First-principles data

| formula | space group | case | method | remark | minimum eigenvalue of ΔP$_{ij}$ = P$_{ij}$(saddle) − ⟨P$_{ij}$(ground state)⟩, averaged over orientations, P being the elastic dipole tensor (positive for expansion) [eV] | intermediate principal component of the activation elastic dipole, saddle point minus orientation-averaged ground state (positive if it expands the crystal) [eV] | largest principal value of the saddle-point elastic dipole tensor relative to the orientationally averaged ground-state dipole tensor (positive for lattice expansion) [eV] |
|---|---|---|---|---|---|---|---|
| Ni | Fm-3m | Ge migration by the vacancy mechanism, path: the lowest for long-range travel, on Ni's site, paired with a vacancy of Ni | DFT-PBEsol | the same calculation in RPBE missed its lab check | -0.8 | 0.4 | 8.0 |
| cubic Sc2O3 | Ia-3 | C migration by the interstitial mechanism, path: the lowest for long-range travel, charge -2 | DFT (r2SCAN) | a rival form or path lies close; not checked against measurements | -13.0 | -2.0 | 8.8 |